HfAu2Cs2Se3S (space group No. 1) was studied in PET-OMAD-S (machine-learned potential), where its lowest zone-center optical phonon frequency (negative if imaginary) equals 28.99 cm^-1.

ZnHgMg2Te4 (space group No. 25) was studied in PBE0, where its calculated bandgap energy equals 2.46 eV.